Calculated properties

formula  space group  system  theory  remark  energy of formation [eV]
AgAu4Pt  No. 36  neutral Ag monovacancy, 36-atom supercell, elemental reference states  r²SCAN+SOC  doubtful: it includes the strain energy of another functional's geometry  0.87